| crystal | space group | system | functional | remark | electron affinity [eV] |
|---|---|---|---|---|---|
| monoclinic F8 Ni2 Pt1(100) surface | C2/m, no. 12 | 9.2 Å thick film | HISS | not the ground state | 4.45 |
| AgInP2Se6 | P-31c | sheet, 1 layer | rVV10 | - | 4.74 |
| high-pressure orthorhombic FeP4(110) surface | - | 8.9 Å thick film | LDA | - | 4.97 |
| rhombohedral Bi2 S1 Se2 | R3m, no. 160 | 2D sheet, 3 layers thick | r2SCAN+D3(BJ) | doubtful | 5.86 |
| tetragonal Al1 As2 In2 N1(100) surface | I-4m2, no. 119 | 4.0 Å thick film | HSE06 | - | 3.90 |
| hexagonal C2 S1 Sc4 Se1(11-20) surface | P-6m2, no. 187 | 3.4 Å thick film | HSE06 | - | 2.53 |
| Rb2MgClBr3 | Immm | (100) surface, 5.0 Å film | HSE06 | - | 1.70 |
| GaAl3N2P2 | P3m1 | (11-20) surface, 8.7 Å film | LDA | - | 4.37 |
| tetragonal F1 H5 Rb2 Si1(100) surface | I4mm, no. 107 | 5.7 Å thick film | r2SCAN | - | 1.18 |
| triclinic H1 Hg1 I1 | P1, no. 1 | 2D sheet, 1L nanosheet | rev-vdW-DF2 | - | 4.65 |
| tetragonal As1 Cs1 K2 O4(100) surface | I-42m, no. 121 | 6.4 Å thick film | r2SCAN+D3(BJ) | - | 0.59 |
| Ag2SiAs2 | I-42d | (110) surface, 7.2 Å film | PBEsol | - | 4.08 |